When an O atom (bonded to 2 In and 2 Zn; 3.98 Å from the defect) at an O vacancy (charge +2; the missing O was bonded to 1 In, 1 Ga and 2 Zn; nearest metals Zn at 2.1 Å, Zn at 2.3 Å, Ga at 2.3 Å, In at 2.6 Å and Ga at 2.9 Å) in non-crystalline In–Ga–Zn oxide with [In]:[Ga]:[Zn] = 1:1:4 is calculated with r2SCAN (remark: such values missed their lab check; a learned potential made the glass), the electric quadrupole coupling constant C_Q of the O-17 nucleus is 2.63 MHz and the quadrupolar asymmetry parameter η$_Q$ is 0.78.

We ran r2SCAN + T-matrix on W on Si's site in 3C-SiC (F-43m) (neutral, 2 unpaired electrons) (remark: not checked against measurements; leaves out scattering by the defect's spin or reorientation) and found that its lowest resonance frequency in phonon scattering from the phase shifts, including broad resonances is 3.3 THz.

We ran HSE06 on r2SCAN geometries on an O atom (bonded to 3 In and 1 Ga; 2.39 Å from the defect) at an O vacancy (charge +2; the missing O was bonded to 2 In and 2 Ga; nearest metals Ga at 2.2 Å, Ga at 2.3 Å, In at 2.3 Å, In at 2.4 Å and Ga at 3.6 Å) in In-Ga-O in the amorphous phase (In:Ga at. ratio 3:1) (remark: such values missed their lab check; a learned potential made the glass) and found that its electric quadrupole coupling constant C_Q of the O-17 nucleus is 4.15 MHz.

We ran DD-PBE0 on HSE06 geometries on Co$_{Zr}$ in baddeleyite (zirconium dioxide) (charge +1, spin 2, about C1 symmetry, nucleus: Zr with 7 O at 2.04 to 2.28 Å, 3.15 Å from the atom with the most spin) (remark: hardly checked against measurements for such a metal; a lower, rearranged state exists; the ground state is unsure; the isotropic part is numerically unsure by about 3 MHz; the isotropic part lacks core polarization) and found that its ⁹¹Zr Fermi contact term A$_{iso}$ is -2.93 MHz.

When polar orthorhombic (Pca21) Hf0.5Zr0.5O2 with Mg on 6.25% of the cation sites and compensating vacancies on 3.12% of the O sites ((111) film at +2% biaxial strain, one quasi-random Hf15Zr15Mg2O62 cell, uniform polarization reversal with oxygen crossing the cation planes, through Pbcm) is calculated with PBEsol (remark: not checked against measurements), the polarization reversal barrier is 169.3 meV per formula unit, the end-point energy difference of the switching path (final minus initial) at fixed dopant arrangement is 22.8 meV per formula unit and the spontaneous polarisation along c, taken as half the switched charge is 71.7 μC/cm².

When Ga on Al's site next to Hf on Al's site in wurtzite AlN (P63mc) (charge 0, spin 1/2, about C1 symmetry, nucleus: N with 4 Al at 1.87 to 1.90 Å, 3.56 Å from the atom with the most spin) is calculated with HSE06 (remark: the sign means little, as η is near 1), the C$_Q$(¹⁴N) is 0.15 MHz and the electric field gradient asymmetry parameter is 0.98.

When vacancy-compensated Tm-doped Pca2₁ Hf$_{0.5}$Zr$_{0.5}$O$_2$, Tm on 6.25% of cation sites and vacancies on 1.56% of O sites (fully relaxed Hf$_{15}$Zr$_{15}$Tm$_2$O$_{63}$ supercell, one special quasi-random structure) is calculated with HSE06, the ε$_r$^S (static, mean) is 22.6, the long-axis (a) static dielectric constant, strain-clamped is 19.5, the ε$_{22}$^S (static) is 23.8 and the clamped static relative permittivity along the polar axis c is 24.4.

We ran RPBE on r2SCAN+rVV10 geometries on a zero-bias (short-circuit) capacitor with Rh(110) contacts on both sides of a P21/c Hf$_{0.5}$Zr$_{0.5}$O$_2$(001) layer (8 cation planes thick, ordered alloy, clamped to the polar phase's lattice, twofold axis a along the polar phase's long axis, fcc Rh strained to fit the film, abrupt single-domain model) (remark: the same calculation in HSE06 missed its lab check) and found that its mean of the top- and bottom-electrode barrier heights for electrons is 1.31 eV and its valence band offset to the electrode Fermi level, averaged over both interfaces is 2.60 eV.

When an In atom (bonded to 5 O and 1 H; to 6 O without the defect; 1.85 Å from the defect) at an O vacancy with one H 4.4 Å away (charge -1; as H on metal; the missing O was bonded to 2 In and 2 Zn; the metals nearest to the vacant site are In at 1.8 Å, In at 2.0 Å, Zn at 2.2 Å, Zn at 3.2 Å and In at 3.5 Å) in amorphous In-Zn oxide (In:Zn = 2:1) is calculated with HSE06 on r2SCAN geometries (remark: such values missed their lab check, which had only other elements; a learned potential made the glass; the structure isn't a minimum in HSE06; it may ionize in a larger cell; metals trap two of the electrons, and in HSE06 such forms are almost never as stable as charge +1), the ¹¹⁵In NQCC (C_Q) is 165 MHz.

We ran r2SCAN molecular dynamics on the recoil ejection of HfCl3 from the surface of initially clean amorphous HfO$_2$ in which O is replaced by 2 Cl, 7.5 per square nanometre (whole HfCl$_3$ group kicked along the outward surface normal, 3 Hf–Cl bonds to the surface, group's Hf atom 1.39 Å below the topmost atom, 1.19 nm² cell, 0 K) (remark: not checked against measurements; it probably comes clear as an ion, and the cost of making it neutral is counted; it passes close to another atom; a learned potential made the glass; the threshold for a recoil of one of its atoms alone could be quite different) and found that its E$_{th}$ (Hf ejected as HfCl$_4$) is 4.38 eV.

When a Ti atom (in C6H18N3Ti; bonded to 3 N, and to P of the surface) of the adsorbed product of the step Ti(NMe2)4 → Ti(NMe2)3* + NMe2* on bare InP(110) (coverage 0.68 per nm²) is calculated with r2SCAN on r2SCAN+rVV10 geometries (remark: the product may have lower forms), the ground-state Bader charge of Ti is 1.91 e.

When the band of the Zn-O stretch of O bonded to Al and two Zn (2 modes per cell) at the reacting site after the step O-H* + O-AlCl2* → (O)2AlCl* + HCl (earlier: AlCl3 monomer binds at O-H and loses Cl as HCl) on OH-terminated amorphous InGaZnO$_4$ (6.9 OH nm⁻²) (simulation cell of 1.2 nm²) is calculated with r2SCAN+rVV10 (remark: one small patch, and a learned potential made the glass; other bonds also changed, which the equation doesn't show; the product may have lower forms), the ⟨d⟩ of the stretching bonds is 1.926 Å, the Cartesian interatomic force constant along the bond is 8.4 eV/Å² and the participation of the named motion in the band is 64 %.

When layered hexagonal AlN co-doped with 16.7 cat% Mg and 16.7 cat% Ti, held flat (on a wurtzite-phase (0001) template at -3% epitaxial strain, single quasirandom Al$_{32}$Mg$_8$Ti$_8$N$_{48}$ supercell) is calculated with PBEsol (remark: the same calculation in HSE06 missed its lab check), the calculated band-gap energy (counting any defect levels) is 0.51 eV.

We ran DD-r2SCAN on Ta$_{Ga}$ in cubic gallium arsenide (ground-state structure at each charge state q) and found that its relaxation volume in charge state +1 with the Fermi level at the valence band maximum is 9.2 Å³, its defect relaxation volume in charge state +1 at E$_F$ = E$_{CBM}$ is 27.4 Å³, its minimum dE_f/dε over defect orientations for biaxial tensile strain in the (001) plane, q = +1, E$_F$ at the VBM is -55 meV/%, its largest (most positive) strain derivative of the formation energy among defect orientations, (001) biaxial tension, charge state +1, Fermi level at the valence band maximum is -37 meV/%, its strain derivative of the defect formation energy for uniaxial stress along [110] (tensile strain positive), charge state +1, E$_F$ at the VBM, minimum over defect orientations is -27 meV/% and its formation energy change per unit tensile strain under [110] uniaxial stress, highest value over orientations, q = +1, E$_F$ at the valence band maximum is -18 meV/%.

When gaseous SiCl2(AsH3) (name: (arsine)dichlorosilicon) is calculated with G0W0@ωB97X-D3(BJ)//ωB97X-D3(BJ), the binding energy of occupied level 1, counted from the highest, with levels of like energy grouped is 8.8 eV, the binding energy of occupied level 2, counted from the highest, with levels of like energy grouped is 10.9 eV, the binding energy of occupied level 3, counted from the highest, with levels of like energy grouped is 11.0 eV, the binding energy of occupied level 4, counted from the highest, with levels of like energy grouped is 11.5 eV, the binding energy of occupied level 5, counted from the highest, with levels of like energy grouped is 12.3 eV and the binding energy of occupied level 6, counted from the highest, with levels of like energy grouped is 13.1 eV.

We ran transition-state theory with Eckart tunneling on ωB97M-V//ωB97X-D3(BJ) on Pt(CH$_3$)$_2$(CO)$_2$ + HI → Pt(CH$_3$)I(CO)$_2$ + CH$_4$ (gas-phase protonolysis) (remark: this method missed its lab check on rates) and found that its base-10 logarithm of the high-pressure-limit probability of reaction per collision at 100 °C is -13.2, its base-10 logarithm of the high-pressure-limit probability of reaction per collision at 200 °C is -11.3, its base-10 logarithm of the high-pressure-limit probability of reaction per collision at 300 °C is -10.1 and its base-10 logarithm of the high-pressure-limit probability of reaction per collision at 400 °C is -9.2.

We ran optB88-vdW//rev-vdW-DF2 on the dissociation of adsorbed CF$_3$CHO into adsorbed CF$_3$CO and H on Ir(100) (remark: not checked against measurements) and found that its reaction energy with each species adsorbed separately is -0.85 eV.

We ran rev-vdW-DF2 on AlH3(N(CH3)3) adsorbed on Al-terminated Al3Ti(110) precovered with 3.6 N(CH3)2 per nm² (A = 1.4 nm²) (remark: this method missed its lab check on clean surfaces; an adsorbed state may be short-lived; it may split as it lands; it binds differently on the clean surface) and found that its E$_{ads}$ − E$_{ads}$(clean surface), positive if weaker is 0.93 eV.

We ran rev-vdW-DF2 on the reaction Pt(CH2CHCH2)2* → Pt(CH2CHCH2)* + CH2CHCH2* on Si-terminated PtSi(011) (axes b < a < c) precovered with 5.7 I per nm² (1.58 nm² cell) (remark: the layer rearranges into a higher form than its reference, and a lower one may exist) and found that its length of the breaking Pt-C bond in the transition state is 2.93 Å, its modulus of the imaginary harmonic frequency of the transition structure on a rigid slab is 48 cm-1, its Bader charge on the adsorbate in the transition state (net) is -1.54 e and its zero-point energy contribution to the forward activation barrier is -0.04 eV.

We ran HSE06 on r2SCAN geometries on an O atom (bonded to 4 In; 2.88 Å from the defect) at an O vacancy holding one H (charge +1; as H on metal; the missing O was bonded to 4 In; nearest metals In at 2.0 Å, In at 2.3 Å, In at 2.4 Å, In at 2.5 Å and In at 3.3 Å) in amorphous In-Ga oxide (In:Ga = 2:1) (remark: such values missed their lab check; a learned potential made the glass; includes a lasting rearrangement of the glass) and found that its electric quadrupole coupling constant C_Q of the O-17 nucleus is -1.44 MHz.

We ran binary-encounter-Bethe (BEB) theory on G0W0 levels//ωB97X-D3(BJ) on gaseous GeF4(OH2) (name: aquatetrafluorogermanium) (remark: this method missed its lab check) and found that its peak total electron-impact ionisation cross-section is 9.53 Å².

When the gas-phase dissociative ionization e⁻ + MnCp(CO)2(NCMe) → MnCp(CO)2 + MeCN⁺ + 2 e⁻ (NCMe: acetonitrile) is calculated with PBE0-D3(BJ)//ωB97X-D3(BJ) (remark: not checked against measurements; the double hybrid and the other functionals disagree; a ground state's spin is unsure), the thermodynamic energy threshold E$_{thr}$ at 0 K is 12.86 eV.

We ran HSE06 on the Fe$_{Ga}$–P$_{N}$ pair in wurtzite gallium nitride (#186) (charge -1, spin 2, about Cs symmetry, nucleus: P with 3 Ga at 2.20 Å and 1 Fe at 2.25 Å, part of the defect, 2.25 Å from the atom with the most spin) (remark: the isotropic part lacks core polarization) and found that its ³¹P Fermi contact hyperfine constant is 56.6 MHz and its anisotropic part of the ³¹P hyperfine tensor, (A∥ − a$_{iso}$)/2 is 4.01 MHz.

We ran RPBE on La diffusion in bulk Rh (remark: the same calculation in r2SCAN missed its lab check) and found that its ΔE$_{sub}$ of La relative to the most stable La state there is 0.00 eV and its relative energy of the substitutional La–vacancy pair on Rh sites, referenced to the most stable La state there is 0.68 eV.